Calculated properties

crystal  symmetry  system  functional  remark  result
Cs4Ca2Cl4I3Br  Amm2, #38  -  DFT-r2SCAN  -  E_f -2.32 eV per atom
NbPt6Ni2  C2/m, #12  -  r²SCAN+rVV10  -  E_f -0.35 eV per atom
Cs2PbO2  P-1, #2  -  DFT-r2SCAN  -  E_f -1.38 eV per atom
RaBiO2I  Cmcm, #63  Se(I), on 1 of 8 sublattice sites  DFT-HSE06  -  lattice constant a 6.182 Å; b-axis lattice constant 14.89 Å; lattice parameter c 5.850 Å; average distance from the impurity site to the 21 nearest atoms 4.153 Å; relative variation of the volume per atom -0.441 %
La2AgAs2O  C2/m, #12  -  BEEF-vdW  -  calculated electronic band gap 0.21 eV
Ta2GaC MAX phase  -  Li(Ta), on 1 of 16 sublattice sites  DFT-PBEsol  -  energy of substitution 1.35 eV
CdHgTe2  -  Ga(Hg) in a sheet, on 1 of 8 sublattice sites  DFT-PBEsol  doubtful  vacuum work function 4.39 eV
RhPt2Cu8  C2/m, #12  Rh(Cu)^{×} (site 4 of 4), calculated in a cell of 33 atoms  DFT-PBEsol  -  density of states N(E) averaged over approximately EF ± 0.4 eV 0.680 states/eV per atom
MgCu2-type ScAl2  -  C(i)^{×}, 24-atom simulation cell, Sc-rich chemical potentials  MACE-MPA-0 (machine-learned potential)  -  defect formation energy 1.42 eV
Ca2Cr3O8  C2/m  neutral O vacancy (site 2 of 3), 26-atom cell  DFT-HSE06  -  density of states N(E) averaged over approximately EF ± 0.4 eV 0.064 states/eV per atom; spin polarisation in the vicinity of the Fermi level 100 %; net μ_spin per cell 14 μ_B; maximum spin magnetic moment on a single atom 2.210 μ_B
TiSnTaS6  Cm, #8  nanosheet, 1-layer  rVV10  -  E_f -0.92 eV per atom
La2NSeF  C2/m, #12  -  PET-MAD-S 1.6 (machine-learned potential)  -  E_f -2.74 eV per atom
MgAgCu2  -  (100) film, about 10 Å thick ({110} on the underlying tetragonal axes)  DFT-HSE06  -  vacuum work function 3.80 eV
CaYPt4In2  P-6m2, #187  (11-20) surface plane, film thickness 11.3 Å  BEEF-vdW  -  vacuum work function 4.11 eV
CoCuAl  P21/m, #11  (100) surface plane, film thickness 15.4 Å  DFT-HSE06  -  net magnetic moment μ 0.60 μB per atom
Y3Rh4In7  P-1, #2  Y(Rh)^{×} (9-fold site), calculated in a cell of 28 atoms  HSE12  -  density of states N(E) averaged over approximately EF ± 0.4 eV 0.363 states/eV per atom
Pd8CuSi2  Immm, #71  -  DFT-PBEsol  -  average volume per atom 14.0 Å3/atom
Zr3GeO  Cmcm, #63  -  DFT-PBEsol  -  Debye temperature from elastic constants 435.8 K
TaNbWMo  Cmmm, #65  -  TPSS  -  density of states N(E) averaged over approximately EF ± 0.4 eV 0.724 states/eV per atom
Sc2HfIn3  P4/mmm, #123  (110) surface plane, film thickness 4.5 Å  HSE12s  -  density of states N(E) averaged over approximately EF ± 0.2 eV 0.890 states/eV per atom
Sc4BBrCl4  C2/m  neutral Sc vacancy (next to 2 B, 2 Br and 2 Cl), 30-atom cell  DFT-r2SCAN  -  average outward movement of the atoms coordinating the defect site 0.098 Å; maximum host-atom displacement 0.154 Å
chalcopyrite silver gallium disulfide  -  Cr(Ag), on 1 of 8 sublattice sites  DFT-PBEsol  -  net μ_spin per cell 4.928 μ_B; maximum spin magnetic moment on a single atom 3.839 μ_B
Al3B5N5P3  Cm, #8  nanosheet, layer count 2  rVV10  doubtful: the cell may not be fully relaxed  electron affinity (EA) 4.09 eV
Ta7Mo  P2/m, #10  Mo(Ta)^{×} (site 2 of 4), calculated in a cell of 32 atoms  DFT-r2SCAN  -  density of states N(E) averaged over approximately EF ± 0.4 eV 1.119 states/eV per atom
YSc2N3  P21/m, #11  (100) surface plane, film thickness 5.6 Å  DFT-r2SCAN  -  calculated electronic band gap 0.29 eV
Ti2PtNiCu2Al2  P-4m2, #115  -  DFT-r2SCAN  -  lattice constant a 4.222 Å; lattice parameter c 6.102 Å
Zr4RuRh  P4/mmm  (101) surface, 9.4 Å film  r²SCAN+SOC  -  vacuum work function 3.00 eV
Ta4MoSSe9  Cm  Bi substituting for Se (site 9 of 9), 1 in 27  r²SCAN+D3(BJ)  -  energy of substitution 2.20 eV
Sr2CuGa  R3m  Ca substituting for Sr (site 1 of 2), 1 in 14  DFT-HSE06  -  energy of substitution -0.01 eV
BaMgAsH  P3m1, #156  (11-20) surface plane, film thickness 6.8 Å  HISS  doubtful: it includes the strain energy of another functional's geometry  specific surface energy 0.77 J m⁻²
Pb2SO4F2  C2/c  (001) surface, 12.3 Å film  DFT-r2SCAN  -  specific surface energy 0.31 J m⁻²
In2GaP2Sb  Cm, #8  -  DFT-r2SCAN  -  average volume per atom 26.6 Å3/atom